DFT results

formula	space group	system	theory	E<sub>vac</sub> − E<sub>F</sub> [eV]
GdScSi	I4/mmm	(100) surface, 4.2 Å film	r2SCAN	3.1
H2CoO2	P-3m1	sheet, 4 layers	r2SCAN+rVV10	1.9
Tc<sub>2</sub>P<sub>3</sub> (100) surface	C2/m	d<sub>slab</sub> = 15.3 Å	vdW-DF2	5.4
Ba2CaNbO6	C2/m	(010) surface, 8.9 Å film	EV93	5.0
C14 Cr<sub>2</sub>Ti (10-10) surface	P6<sub>3</sub>/mmc	d<sub>slab</sub> = 4.2 Å	r2SCAN+rVV10	4.0
RuPt3	P4/mmm	(110) surface, 5.8 Å film	r2SCAN	5.5
Pt<sub>3</sub>Mg (111) surface	Pm-3m	d<sub>slab</sub> = 4.5 Å	r2SCAN	4.8
Pd<sub>3</sub>Pt<sub>4</sub>Ru (100) surface	I4/mmm	d<sub>slab</sub> = 9.7 Å	r2SCAN	5.3
In<sub>2</sub>MgAs<sub>2</sub> (10-10) surface	P6<sub>3</sub>/mmc	d<sub>slab</sub> = 10.5 Å	HSE06	5.0
Ir<sub>2</sub>CaB<sub>2</sub> (010) surface	Fddd	d<sub>slab</sub> = 6.9 Å	PBEsol	4.5
MgSc2B6	P6/mmm	(10-10) surface, 4.7 Å film	vdW-DF-cx	4.2
ZrHfGe<sub>2</sub> (010) surface	Pmc2<sub>1</sub>	d<sub>slab</sub> = 5.3 Å	rev-vdW-DF2	4.1